| formula | case | functional | remark | ΔE$_{rxn}$ for the ligand-uptake step [eV] |
|---|---|---|---|---|
| clean α-Al$_2$O$_3$(0001) | reaction Al(SCH3)2* + CH3SH(g) → Al(SCH3)3* + H* (on O) at a top Al atom (originally bonded to 3 O), periodic surface cell, 1.37 nm² in area | rev-vdW-DF2//r2SCAN+rVV10 | not checked against measurements | -2.44 |
| fluorinated monoclinic ZrO2(-111), with 18.0 F per nm² | reaction Zr(acac)* + F* + Hacac(g) → Zr(acac)2* + HF(g) at a top Zr atom (originally bonded to 6 F; already out on the surface, 6.4 Å from its lattice site), in a rebuilt form of the surface, 1.33 nm² cell | HSE06-D3(BJ)//r2SCAN+rVV10 | not checked against measurements; includes a rearrangement of the surface; the last uptake includes an O atom's return to its site; the surface has many rebuilt forms, and lower ones may exist; the surface is metastable, as it has a lower form | -0.85 |